We ran hybrid DFT (HSE06) on a 2D sheet of GaCl3 and found that its mean in-plane Young's modulus of the sheet is 30.94 N/m.
We ran SevenNet-l3i5 (machine-learned potential) on a 2D sheet of TiCl3 and found that its mean in-plane Young's modulus of the sheet is 17.02 N/m.